| compound | symmetry | case | theory | remark | result |
|---|---|---|---|---|---|
| tetragonal U4N4I3Cl | I4mm | - | PBEsol | doubtful | D(E) averaged from about 0.4 eV below to about 0.4 eV above E_F 1.450 states/eV per atom; degree of spin polarisation around E_F 93.23 % |
| orthorhombic Hf3TiN4 | Cmmm | - | SCAN | - | D(E) averaged from about 0.4 eV below to about 0.4 eV above E_F 0.362 states/eV per atom |
| orthorhombic MnSn2SbO8 | Cmmm | neutral vacant Sn site, simulation box of 24 atoms | BLYP | - | D(E) averaged from about 0.4 eV below to about 0.4 eV above E_F 0.281 states/eV per atom; degree of spin polarisation around E_F 27.84 %; total magnetic moment per cell 3.294 Bohr magnetons; largest atomic spin magnetic moment 2.422 Bohr magnetons |
| cubic CaLaCd2 | Fm-3m | Ca-site Sc, Sc doping level: 25% | LDA | - | D(E) averaged from about 0.4 eV below to about 0.4 eV above E_F 0.783 states/eV per atom |
| monoclinic Ni5Pt3Pd6Al2 | C2 | - | PBEsol | doubtful | D(E) averaged from about 0.4 eV below to about 0.4 eV above E_F 1.134 states/eV per atom; E_mix (ref. Pt4Pd3Al and Ni4Pd3Al, both I4/mmm) -14.86 meV per atom |
| tetragonal Ru4IrNiAl4 | P4mm | - | r²SCAN | - | D(E) averaged from about 0.4 eV below to about 0.4 eV above E_F 0.782 states/eV per atom |
| tetragonal SrLaRh2N2 | P-4m2 | N-site P, 1/8 substitution | r²SCAN | - | D(E) averaged from about 0.4 eV below to about 0.4 eV above E_F 0.385 states/eV per atom |
| tetragonal BaCa6Mg2 | P4/mmm | neutral vacant Mg site, simulation box of 36 atoms | HSEsol | - | D(E) averaged from about 0.4 eV below to about 0.4 eV above E_F 0.949 states/eV per atom |